DFT results

When Cs3RbLi4Si2O8 [P1] is calculated with PBEsol+D3 (remark: doubtful: it includes the strain energy of another functional's geometry), the excess enthalpy over a mechanical mixture of P-1 Rb2Li2SiO4 and P-1 Cs2Li2SiO4 is -4.074 meV per atom.